Simulation summary

crystal, symmetry, system, theory, result
CrPt12Sn3, P4/mmm, -, optPBE-vdW, density of states within about 0.4 eV of the Fermi level 0.656 states/eV per atom; spin polarisation near the Fermi level 40.21 %; largest spin moment on one atom 2.766 μB
WGe2, I4/mmm, -2.4% biaxial strain in the (110) plane, PBEsol+D3(BJ)+SOC, density of states within about 0.2 eV of the Fermi level 0.229 states/eV per atom; mean Fermi velocity 4.336 10⁵ m/s
Mo2IrCo5, Amm2, +2.25% shear strain between [010] and [100], rev-vdW-DF2, net moment 0.2 μB per atom
Lu2SnO, P4/nmm, +4.5% uniaxial strain along [110], r²SCAN, calculated band gap 0.0 eV
MnRuIr4, P2/m, -, LDA, net moment 0.2 μB per atom
SrNiBr6, R-3, -, PBEsol, bulk modulus 30 GPa
ordered AgInSe1.25S0.75, P1, -2% biaxial strain in the (001) plane, PBEsol, volume 26 Å³ per atom
Lu4Sn3PbO14, R-3m, -, PBEsol, mean electron mass 0.33 electron masses